GGA-PBEsol gives the band of the antisymmetric Mo-Cl stretch of Cl bonded to Mo (one mode per cell) at the reacting site after the step O-MoCl4* + H2O → O-MoCl3(OH)* + HCl (earlier: MoCl5 binds at O-H and loses Cl as HCl) on α-cristobalite SiO₂(101) surface with 4.9 single silanol groups per nm² (1.6 nm² surface cell) (remark: not checked against measurements; the product may have lower forms; less sure, as it couples to atoms that were held) an infrared band strength per cell for out-of-plane polarisation of 5.2 km/mol. r2SCAN+rVV10 predicts that the band of the twist of CH2 bonded to C and S (mixed with the rock of CH3 bonded to C; one mode per cell) at the reacting site after the step EtSH → SEt* + H* (EtSH dissociates at a bond to H) on bare Mo(110) (1.1 nm² cell) (remark: not checked against measurements; the product may have lower forms) has an infrared band strength per cell for out-of-plane polarisation of 0.5 km/mol.